Calculated properties

| Compound | Space group | System | Theory | Remark | Electron affinity [eV] |
|---|---|---|---|---|---|
| Cl6Cu2Sn | R3 | isolated sheet, 4 monolayers | HISS | doubtful | 4.53 |